At the PBEsol on HSE06 geometries level, a Cu-for-Si substitution (Cu_Si) in 3C-silicon carbide in F-43m, cubic (3C polytype, charge 0, spin 3/2, about Td symmetry, nucleus: Si with 4 C at 1.86 to 1.89 Å, 3.09 Å from the atom with the most spin, mean of 12 alike) (remark: the isotropic part lacks core polarization) shows an isotropic HFCC of ²⁹Si of 2.34 MHz and a silicon-29 dipolar hyperfine coupling constant (A∥ − A_iso)/2 of -0.51 MHz.
According to r2SCAN on HSE06 geometries, Au on Si's site next to interstitial Li in diamond cubic Si in Fd-3m (charge +1, spin 3/2, about C3v symmetry, nucleus: Si with 4 Si at 2.34 to 2.40 Å and 1 Li at 2.45 Å, 4.02 Å from the atom with the most spin, mean of 3 alike) (remark: the ground state is unsure; the isotropic part lacks core polarization) has an isotropic HFCC of ²⁹Si of -3.43 MHz and a silicon-29 dipolar hyperfine coupling constant (A∥ − A_iso)/2 of -1.65 MHz.